Calculated properties

At the LAK + Landauer transport level, S-decorated Σ5 (210)[001] symmetric tilt GB in face-centred cubic Ir (Ir-site substitution, solute areal density 6.05 nm⁻²) (remark: the same calculation in r2SCAN missed its lab check on pure metals' clean boundaries; may not be converged) shows an excess specific resistance relative to the clean boundary of 0.48 fΩ m², a RA product of 0.964 fΩ m², a mean electron reflectivity of 66.1 % and an areal Landauer conductance of 0.6853 ×10¹⁵ S/m².
According to RPBE//rev-vdW-DF2, the reaction RuCl* → Ru* + Cl* on Al-terminated RuAl(100) has an activation energy from the adsorbed reactant of 0.64 eV.
According to r2SCAN+rVV10 + harmonic transition-state theory on rescaled r2SCAN geometries and vibrations, F diffusing interstitially in tungsten nitride (WN) (Pm-3m, no. 221) (at rest F takes a site of N and pushes that atom out, under 1 bar of F2, as if the solution stayed dilute and no compound formed) (remark: not checked against measurements; the lowest interstitial has a host atom off its site, which may take a high barrier to reach; in the undisturbed crystal it would dissolve less, bind to vacancies much more strongly and perhaps move faster; a lower path may have been missed; reaching this path from the most stable site may cost more; beyond the dilute limit, so only a formal value) has a base-10 logarithm of the permeability in atoms per meter per second at 100 °C of -29.2, a base-10 logarithm of the permeability in atoms per meter per second at 400 °C of -8.3 and a base-10 logarithm of the permeability in atoms per meter per second at 800 °C of 1.5.
According to scalar-relativistic MP2, a single gas-phase pair of neutral Be and Tl atoms (lowest-energy electronic solution found, vs. two non-interacting atoms) (remark: not checked against measurements) has an interaction potential at an internuclear distance of 0.3 Å of 2128.1 eV, an interaction potential at an internuclear distance of 0.35 Å of 1458.0 eV, an interaction potential at an internuclear distance of 0.4 Å of 1025.8 eV, an interaction potential at an internuclear distance of 0.45 Å of 742.2 eV, an interaction potential at an internuclear distance of 0.5 Å of 551.8 eV and an interaction potential at an internuclear distance of 0.6 Å of 325.5 eV.
At the optB88-vdW//rev-vdW-DF2 level, the reaction 3 RhF6(g) + 17/6 Si3H8(g) → Rh3Si4(s) + 9/2 SiF4(g) + 34/3 H2(g) (remark: this method missed its lab check, putting depositions too far uphill) shows a ΔE_elec of reaction of -50.51 eV, a ΔG_rxn (200 °C, each gas at 1 bar) of -55.46 eV, a ΔG_rxn (300 °C, each gas at 1 bar) of -56.40 eV and a ΔG_rxn (400 °C, each gas at 1 bar) of -57.35 eV.
At the HSE06 on r2SCAN geometries level, GaAs (F-43m) with Mg replacing 3.12% of the Ga atoms (6.9×10²⁰ cm⁻³) (neutral dopants in a periodic supercell, undoped r2SCAN lattice parameters, without SOC) (remark: this method missed its lab check) shows a calculated doping-induced band gap change between the host-like band edges of -0.005 eV.
At the HSE level, Cl on O's site in amorphous In-Ga-Zn oxide (In:Ga:Zn = 3:2:1) (at an O site originally bonded to Ga at 1.88 Å, Zn at 1.98 Å, In at 2.36 Å, In at 2.58 Å, Fermi level at the conduction band minimum, against ½Cl2 and ½O2) (remark: a learned potential made the glass; not checked against measurements; one site in one model) shows a defect formation energy, q = +1 of 1.24 eV.
According to RPBE//rev-vdW-DF2, the H₂O* + I* → HI* + OH* step on the (0001) surface of Co (remark: not checked against measurements) has a surface reaction energy ΔE, each adsorbate in its own cell of 1.59 eV.
At the r2SCAN+rVV10 level, the reaction Hf* + F* + HBr(g) → HfBr* + HF(g) at a top Hf atom (originally bonded to 6 F) on HfOF₂ in amorphous form (1.39 nm² slab cell) (remark: not checked against measurements; one site of one small amorphous model) shows a ligand-uptake reaction energy of 0.27 eV.
According to HSE06 (partly with r2SCAN force constants) + T-matrix and Boltzmann transport, In on C's site in C (Fd-3m) (charge -1, no free-carrier scattering, 1e20 defects/cm³) (remark: the same calculation in r2SCAN missed its lab check on dopants that give free carriers; from a small supercell, whose images affect the defect strongly) has a mode-averaged phonon scattering rate at 4 THz due solely to defect-induced mass disorder of 5.2 ns⁻¹, a mode-averaged phonon scattering rate at 6 THz due solely to defect-induced mass disorder of 81 ns⁻¹, a mode-averaged phonon scattering rate at 8 THz due solely to defect-induced mass disorder of 940 ns⁻¹, a mode-averaged phonon scattering rate at 12 THz due solely to defect-induced mass disorder of 120 ns⁻¹, a mode-averaged phonon scattering rate at 16 THz due solely to defect-induced mass disorder of 62 ns⁻¹ and a mode-averaged phonon scattering rate at 24 THz due solely to defect-induced mass disorder of 75 ns⁻¹.
According to CCSD(T)//ωB97X-D3(BJ), the gas-phase dissociative ionization e⁻ + SnMe2Br2 → SnMe2Br + Br⁺ + 2 e⁻ (remark: not checked against measurements) has a thermodynamic threshold energy at 0 K of 15.16 eV.
According to HSE06 on r2SCAN geometries, an In atom (bonded to 6 O; 2.95 Å from the defect) at an O vacancy holding two H (charge +2; as one H on metal and a hydroxyl; the missing O was bonded to 1 In and 2 Ga; nearest metals Ga at 1.7 Å, Ga at 2.2 Å, In at 2.4 Å, In at 3.2 Å and Ga at 3.4 Å) in In-Ga-O in the amorphous phase (In:Ga at. ratio 3:1) (remark: such values missed their lab check, which had only other elements; a learned potential made the glass; includes a lasting rearrangement of the glass) has a ¹¹⁵In quadrupole coupling C_Q (eQV_zz/h) of -292 MHz.
At the r2SCAN+rVV10 level, a hexagonal wurtzite Al₀.₆₇Sc₀.₃₃N(0001) slab between the Ti-terminated (111) surfaces of two TiN electrodes shorted together (8 cation planes thick, ordered alloy with zigzag chains of the rarer cation, rock-salt TiN strained to fit the film, abrupt single-domain model, with 2/3 N added for each outermost cation at its top interface, polarized away from the top interface) (remark: not checked against measurements; the electrode is strained by up to 5.6%; an electrode reconstructed) shows a fraction of the bulk out-of-plane polarization retained at the center of the film of 101 %.
At the RPBE on rescaled r2SCAN geometries level, N trapped at a vacancy in Ti (P63/mmc) (N next to 6 Ti, including the vacancy's formation, N taken from NH3 with release of H2) (remark: not checked against measurements; a site further from the vacancy may bind it more) shows a solution energy without ZPE correction of -0.40 eV and an E_sol incl. r2SCAN ZPE of -0.80 eV.
According to a mean-field microkinetic model on optB88-vdW//rev-vdW-DF2 (worse than guessing on published processes), the Mo(EtBz)2/N₂O thermal ALD process for Mo on Mo(110) (doses: 10 Pa for 2 s then 100 Pa for 10 s, with 5 s purges, PhEt: ethylbenzene) (remark: this model missed its lab check; the model has no sink for the precursor's carbon, so any that stays limits growth; saturation is unsure, as dense layers rebuild the surface; no growth of Mo, with solid MoO2 favoured; that may be false, as this functional puts deposition too far uphill) has a net per-cycle Mo growth at 100 °C of 0.00 atoms/nm².
According to scalar-relativistic Hartree-Fock, a single gas-phase pair of neutral B and O atoms (lowest-energy electronic solution found, vs. two non-interacting atoms) (remark: not checked against measurements) has an interaction potential at an internuclear distance of 0.6 Å of 69.98 eV, an interaction potential at an internuclear distance of 0.7 Å of 32.89 eV, an interaction potential at an internuclear distance of 0.8 Å of 12.54 eV, an interaction potential at an internuclear distance of 0.9 Å of 1.846 eV and an interaction potential at an internuclear distance of 1 Å of -3.350 eV.
At the RPBE//rev-vdW-DF2 level, PH2 adsorbed on Mo/N-terminated β-Mo2N(001) (remark: the same calculation in rev-vdW-DF2 missed its lab check; some starts fell apart, so it may be short-lived) shows a formation energy relative to PH₃(g) and H₂(g) of -1.14 eV.
At the DD-PBE0 on r2SCAN+rVV10 geometries level, the rutile polymorph of TiO₂ (epitaxial (111) film fully strained on RhO₂, C2/m phase) (remark: not checked against measurements; its symmetry isn't settled) shows a calculated band gap Eg of 3.1 eV.
According to rev-vdW-DF2//r2SCAN+rVV10, I adsorbed on clean Al(110), coverage 6.7 nm⁻² (0.90 nm² slab cell) (remark: r2SCAN+rVV10 missed its lab check on level shifts) has an E_vac − EF of 4.90 eV and a Δφ vs. the unmodified surface of 0.64 eV.
At the RPBE//rev-vdW-DF2 level, CHOH adsorbed on Rh(211) precovered with 1.7 hfac per nm² (1.78 nm² cell, hfac: hexafluoroacetylacetonate) (remark: the same calculation in rev-vdW-DF2 missed its lab check on clean surfaces; an adsorbed state may be short-lived; the search may have missed a lower arrangement of the layer; the clean surface's cell may differ in width) shows a change in adsorption energy relative to the clean surface (positive = weaker binding) of 0.16 eV.
According to r²SCAN, the Al vacancy at the C15-Al₂Ca(100) surface with Ca termination (lowest-energy termination, no surface reconstruction) (remark: not checked against measurements; its lowest form is Ca vacancy plus Ca on Al's site; uses lower magnetic states in which it wasn't relaxed; this ideal face wouldn't be stable in equilibrium) has a Vineyard attempt frequency (along the slower of two perpendicular surface axes) of 24 THz and a magnitude of the saddle's imaginary frequency (along the slower of two perpendicular surface axes) of 1.4 THz.
According to HSE, Fe on La's site in hexagonal La2O3 (P-3m1) (in its lowest form at each charge) (remark: not checked against measurements) has a relaxation volume in charge state 0 of -2.1 Å³.
At the HSE level, chlorine substituting for oxygen in amorphous indium gallium zinc oxide (In:Ga:Zn = 3:1:1) (mean over sites, Fermi level at the conduction band minimum, against ½Cl₂ and ½O₂) (remark: a learned potential made the glass; not checked against measurements; the sites that gave a value needn't be typical; some sites trap no further electrons; some of its traps are shallow in r2SCAN, and may ionise in a larger cell) shows a defect formation energy, q = -1 of 3.30 eV.
At the rev-vdW-DF2 level, the reaction CH2NH* → CH2* + NH* on Mo/Si-terminated tetragonal MoSi2(110) (remark: not checked against measurements) shows a surface reaction energy ΔE, each adsorbate in its own cell of -0.56 eV.
According to LAK on r2SCAN geometries, an O atom (bonded to 4 In; 3.20 Å from the defect) at an O vacancy holding one H (charge +1; as H on metal; the missing O was bonded to 4 In; nearest metals In at 1.9 Å, In at 2.2 Å, In at 2.3 Å, In at 2.5 Å and In at 3.7 Å) in amorphous form of In₂O₃ (remark: such values missed their lab check; a learned potential made the glass) has an electric quadrupole coupling constant C_Q of the O-17 nucleus of -1.91 MHz.
According to ωB97M-V//r2SCAN+rVV10, the reaction Al* + F* + H2(g) → AlH* + HF(g) at a top Al atom (originally bonded to 5 F) on α-AlF₃ (11-20) surface (1.39 nm² slab cell) (remark: not checked against measurements) has a ligand-uptake reaction energy of 1.64 eV.
At the r2SCAN+rVV10 on rescaled rev-vdW-DF2 geometries level, Mg in place of one Co atom 4.1 Å below the Al/Co-terminated CoAl(110) surface (remark: the same calculation in rev-vdW-DF2 missed its lab check on pure metals; the slab may have a lower magnetic state) shows a Mg-for-Co substitutional energy E_subst (reference states: pure solid Mg, pure ferromagnetic solid Co) of 2.54 eV.
At the ωB97M-V//r2SCAN+rVV10 level, the reaction Si-H* + Hf(NEtMe)4 → Si-NEtMe* + HfH(NEtMe)3 (ligand's swap with surface hydrogen) on Si(100)-(2×1), with one H on each dimer atom (1.18 nm² cell) (remark: not checked against measurements) shows a pre-reaction adsorption energy, negative when bound of -1.01 eV, an energy of the separated products relative to the separated reactants of 0.31 eV, an E(adsorbed products) − E(separated reactants), before desorption of -0.77 eV and a desorption energy of the gas-phase product of 1.08 eV.
According to harmonic transition-state theory on RPBE//rev-vdW-DF2, the reaction AlH2(N(CH3)3)* → AlH(N(CH3)3)* + H* on W(110) has a log10 of the forward rate coefficient in s⁻¹ at 200 °C of 12.6, a log10 of the forward rate coefficient in s⁻¹ at 300 °C of 12.7, a log10 of the forward rate coefficient in s⁻¹ at 400 °C of 12.9 and a log10 of the reverse rate constant in s⁻¹ at 300 °C, per site at unit coverages of 10.4.
According to r2SCAN-D4//ωB97X-D3(BJ), the gas-phase dissociative electron attachment e⁻ + Si(iPr)F2 → SiF2⁻ + iPr (remark: not checked against measurements) has a thermodynamic threshold energy at 0 K of 1.07 eV.
At the ωB97X-D3(BJ) level, gaseous IrI(CO)3⁺ (doublet, cation of: tricarbonyliodoiridium) shows a maximum C–Ir–I valence angle of 153 °.
At the LAK on r2SCAN geometries level, an In atom (bonded to 5 O; to 6 O without the defect; 3.02 Å from the defect) at an O vacancy (charge 0; the missing O was bonded to 2 In, 1 Ga and 1 Zn; nearest metals Ga at 1.7 Å, Zn at 1.7 Å, In at 2.5 Å, In at 3.0 Å and Ga at 3.5 Å) in amorphous multicomponent oxide with In, Ga and Zn cations in a mole ratio of 5:1:3 (remark: such values missed their lab check, which had only other elements; a learned potential made the glass) shows a ¹¹⁵In quadrupole coupling C_Q (eQV_zz/h) of 386 MHz.